According to HSE06 with a spin-orbit shift, 1L-SnSb2Te4/1L-lead iodide has a calculated energy gap of the bottom layer of 2.450 eV and a calculated energy gap of the top layer of 0.585 eV.

According to HSE06 with a spin-orbit shift, 1L-tin monosulfide/1L-bismuth triiodide has a calculated energy gap of the bottom layer of 2.035 eV and a calculated energy gap of the top layer of 2.126 eV.

At the HSE06 with a spin-orbit shift level, 1L-Mo0.75W0.25Se2/1L-BiITe shows a calculated energy gap of the bottom layer of 0.974 eV and a calculated energy gap of the top layer of 1.776 eV.

At the HSE06 with a spin-orbit shift level, 1L-hafnium disulfide/1L-GeBi2Te4 shows a calculated energy gap of the bottom layer of 0.532 eV and a calculated energy gap of the top layer of 2.007 eV.

According to HSE06 with a spin-orbit shift, PbI2 on SnS has a calculated energy gap of the bottom layer of 2.126 eV and a calculated energy gap of the top layer of 2.450 eV.

According to HSE06 with a spin-orbit shift, 1L-tin monosulfide/1L-PbBi2Te4 (remark: unreliable, as it has next to no gap) has a calculated energy gap of the bottom layer of 0.449 eV and a calculated energy gap of the top layer of 2.126 eV.

At the HSE06 with a spin-orbit shift level, PbI2 on HfNBr shows a calculated energy gap of the bottom layer of 2.972 eV and a calculated energy gap of the top layer of 2.450 eV.

At the HSE06 with a spin-orbit shift level, 1L-bismuth telluride/1L-germanium diiodide shows a calculated energy gap of the bottom layer of 2.665 eV and a calculated energy gap of the top layer of 0.439 eV.

At the HSE06 with a spin-orbit shift level, 1L-palladium disulfide/1L-bismuth telluroiodide shows a calculated energy gap of the bottom layer of 0.974 eV and a calculated energy gap of the top layer of 2.214 eV.